First-principles data

An O atom (bonded to 1 In and 2 Ga; 3.22 Å from the defect) at an O vacancy (charge +2; the missing O was bonded to 2 In and 1 Ga; nearest metals In at 2.3 Å, Ga at 2.6 Å, In at 2.8 Å, Zn at 3.0 Å and In at 3.8 Å) in amorphous In-Ga-Zn-O (In:Ga:Zn = 4:1:1) was studied in r²SCAN (remark: not checked against measurements; a learned potential made the glass; without the cell's charged background, about 0.2 eV higher per unit of positive charge; with the core hole its sign may differ), where its initial-state O 1s binding energy relative to the average for oxygen in the defect-free film equals 0.06 eV and its initial-state O 1s core-level shift (CLS) from the same atom's binding energy in the pristine structure equals 0.00 eV.
Within r²SCAN with a full core hole, an O atom (of a hydroxyl; neighbours In at 2.09 Å (which has 7 O), In at 2.19 Å (6 O), In at 2.36 Å (6 O); H at 1.006 Å; 1.01 Å from the defect) at interstitial H (charge +1; as a hydroxyl; nearest metals In at 2.3 Å, In at 2.5 Å, In at 2.8 Å, In at 2.8 Å and In at 2.8 Å) in amorphous In-Ga oxide (In:Ga = 2:1) (1 eV broadening, energy scale calibrated to ZnO's measured peak) (remark: such values missed their lab check; a learned potential made the glass) is found to have an onset energy of the oxygen K-edge NEXAFS spectrum at the 0.25 Mb level of 533.18 eV, an intensity-weighted mean energy of the O K-edge absorption (528–548 eV) of 539.76 eV, an O K-edge XAS peak position (1st of 3 peaks) of 534.5 eV, an E_peak (O K-edge XAS, 2nd of 3 peaks) of 539.1 eV and an oxygen K-edge NEXAFS peak position (3rd peak out of 3) of 540.7 eV.
Within HSE06, O-deficient site (V_O) with added N close to the a-Al2O3/a-InGaZn4O7 interface (d_int = 0.2 Å (in a-Al2O3, from interface #1)) (remark: one site in one model; the defect moves or rebonds away from this site) is found to have a net spin moment of the cell at charge +4 of 1 μ_B, a shortest bond length of the N atom, to O, charge state +4 of 1.307 Å, an IAO charge on the nitrogen atom (q = +4) of 0.11 e and a maximum on-site spin moment from Hirshfeld partitioning, on N, charge state +4 of 0.47 μ_B.
The band of the Si-O stretch of O bonded to Mo and Si (mixed with the Mo-O stretch of O bonded to Mo and Si; rock of CH3 bonded to C; one mode per cell) at the reacting site after the step O-MoCl4* + AlEt3 → O-MoEtCl3* + AlEt2Cl (earlier: MoCl5 binds at O-H and loses Cl as HCl) on α-cristobalite SiO2(101) surface with 4.9 single silanol groups per nm² (cell covering 1.6 square nanometres) was studied in r²SCAN+rVV10 (remark: the product may have lower forms), where its d_avg of the bonds involved in the stretching mode equals 1.662 Å, its Cartesian spring constant between the bonded atoms along the internuclear axis equals 16.3 eV/Å² and its contrib. of named motion to band equals 28 %.
Within RPBE//r²SCAN+rVV10, the reaction O-H* + InMe3 → O-InMe2* + CH4 (first ligand exchange) on a-HfO2 slab with a surface OH concentration of 6.7 per nm² (calculated in a cell of 1.19 square nanometers) (remark: not checked against measurements; one patch of a glass that a learned potential made) is found to have a binding energy of the reactant to the surface (negative if bound) of -0.07 eV, an overall reaction energy ΔE (isolated reactants → isolated products) of -1.06 eV, a reaction energy at the best site found, after byproduct desorption and relative to the separated reactants of -1.34 eV, a pre-desorption reaction energy E_rxn (vs. separated reactants) of -0.98 eV and a desorption energy E_des of the gaseous product of -0.08 eV.
Within HISS + transition-state theory with a kT/h prefactor, a Ge DB backed by three Ge atoms near the Ge(001)/SiO2 interface (1.1 Å into the Ge from interface 2, total charge 0, reaction: Ge-H → bare Ge + H in a nearby bond) (remark: one path at one site in one model; the products have a lower arrangement; not checked against measurements) is found to have a base-10 logarithm of the reverse rate constant (s⁻¹) including zero-point energy at 125 °C of 4.7 and a base-10 logarithm of the reverse rate constant (s⁻¹) including zero-point energy at 400 °C of 8.3.
SiHBr3(ads) → SiBr3(ads) + H(ads) on C54-TiSi2(131) (Si/Ti termination, a < b < c) was studied in optB88-vdW//rev-vdW-DF2 (remark: not checked against measurements), where its reaction energy relative to isolated adsorbed species, without coadsorbate interactions equals -1.37 eV.
An O atom (bonded to 3 In and 1 Ga at 2.01 to 2.29 Å) in amorphous In-Ga-O with In:Ga = 1:1 (defect-free quenched configuration #8) was studied in HSE06 on r²SCAN geometries (remark: such values missed their lab check; a learned potential made the glass), where its C_Q (e²qQ/h) of ¹⁷O equals -2.97 MHz.